First-principles data

| formula | symmetry | case | theory | remark | separation of the ruthenium–aluminum neighbours most extended by the load when sheared to 21% strain [Å] | separation of the ruthenium–aluminum neighbours most extended by the load when sheared to 24.5% strain [Å] | separation of the ruthenium–aluminum neighbours most extended by the load when sheared to 28% strain [Å] | separation of the ruthenium–aluminum neighbours most extended by the load when sheared to 31.5% strain [Å] |
|---|---|---|---|---|---|---|---|---|
| cubic RuAl | Pm-3m | shear plane (110), shear direction [001], constant isotropic confining pressure 4 GPa, all other stresses relaxed, stress and strain zeroed after pressurization | DFT (r2SCAN) | run without spin, though a magnetic state lies lower at the highest stress; past the first instability in r2SCAN | 2.912 | 2.980 | 3.048 | 3.115 |